Simulation summary

intermetallic UMn6Sn6 (#191); r2SCAN+rVV10; ρ_calc 8.43 g/cm³; formation energy ΔEcp relative to the most competing phases 9 meV per atom; E_coh 3.79 eV/atom; N(EF) 0.60 per eV per atom
tetragonal double perovskite Cs2AgAuCl6; r2SCAN+rVV10; ρ_calc 4.57 g/cm³; formation energy ΔEcp relative to the most competing phases -16 meV per atom; E_coh 3.02 eV/atom
CsZnSb (cesium zinc antimonide) (#194); PBE; ρ_calc 4.70 g/cm³; formation energy ΔEcp relative to the most competing phases -85 meV per atom; E_coh 1.90 eV/atom
gamma-iron(III) oxyhydroxide (#36); r2SCAN+rVV10; ρ_calc 4.05 g/cm³; formation energy ΔEcp relative to the most competing phases 38 meV per atom; E_coh 4.69 eV/atom [observed: density = 3.96 g/cm³ (lepidocrocite, γ, calculated from X-ray cell)]